Calculated properties

compound & system & theory & remark & Fermi contact hyperfine coupling of ¹⁰⁵Pd [MHz] & axial term (A∥ − a)/2 of the hyperfine interaction with the palladium-105 nucleus [MHz] \\
\hline
zinc(II) oxide & substitutional palladium on the zinc site, charge 0, spin 1, about Cs symmetry, nucleus: Pd with 4 O at 2.12 to 2.14 Å, part of the defect and with the most spin & PBEsol on HSE06 geometries & transition-metal guests' couplings missed their lab check; the orbital term is left out, and may be large & 37.5 & -7.38 \\